With DFT (LDA), we obtain for a neutral Ti self-interstitial (Tiᵢ) in Mg₇TiH₁₆ in Fm3̄m (relative to the pure elements, supercell of 24 atoms) (remark: doubtful: it includes the strain energy of another functional's geometry) a formation energy of 0.00 eV.